Zr2MgAl in Pmmm (fixed Zr2ZnAl cell) was studied in r²SCAN, where its room-temperature resistivity equals 34.3 μΩ-cm.
Within WC, Cs2MgGeCl6 in Fm-3m is found to have an electron band mass of 0.40 m_0.
Zr2RuZn in P4/mmm was studied in AM05, where its volume equals 17.3 Å³ per atom.
Within r²SCAN-L, In2Ga2N3As in Pmm2 (+3.6% equibiaxial strain in (010), other strain components zero) is found to have an electronic density of states near the Fermi level (within about 0.2 eV) of 0.110 states/eV per atom.
Within PBEsol, Au2Al2Se3Te in C2 is found to have an electron band mass of 0.19 m_0.
Ga5P4As in R3m was studied in MS0, where its E_form equals -0.42 eV/atom.
MgHfZn in I4mm was studied in PET-OMat-S (machine-learned potential), where its minimum optical phonon frequency ω_min at the Γ point (imaginary modes negative) equals 128.6 cm-1.
Within PET-OMat-S (machine-learned potential), Au2In2BiSb in P-4m2 ((001) in-plane biaxial strain of +1%) is found to have a volume of 26.7 Å³ per atom.